Q: What does PBEsol give for the neutral vacancy in fcc titanium (supercell size: 27 atoms)?
A: The N(E) within ~0.4 eV of EF is 1.587 states/eV per atom.

Task: estimate the PBE result for a neutral vacancy on the molybdenum sublattice in C2MoTa (space group P-6m2) (supercell size: 36 atoms).
Answer: N(E) within ~0.4 eV of EF 0.462 states/eV per atom

Q: What does PBE give for lithium iron arsenide (space group P4/nmm)?
A: The N(E) within ~0.4 eV of EF is 0.624 states/eV per atom, the degree of spin polarisation around EF is -30.35 % and the highest spin moment of any atom is 0.377 μB.

Q: What does vdW-DF-cx give for MoNbSe4 (space group P-3m1) (remark: doubtful)?
A: The N(E) within ~0.4 eV of EF is 0.387 states/eV per atom.

Q: What does WC give for Cu3HfSb2 (space group P4mm)?
A: The N(E) within ~0.4 eV of EF is 0.369 states/eV per atom.

Q: What does PBEsol give for CN2Ti2Zr (space group I4/mmm)?
A: The N(E) within ~0.4 eV of EF is 0.372 states/eV per atom.

Q: What does PBE give for FeWCoNi (space group Cmme)?
A: The N(E) within ~0.4 eV of EF is 0.826 states/eV per atom, the degree of spin polarisation around EF is -22.33 % and the highest spin moment of any atom is 1.721 μB.

Q: What does LDA give for C2CrTi (space group R-3m)?
A: The N(E) within ~0.4 eV of EF is 0.621 states/eV per atom.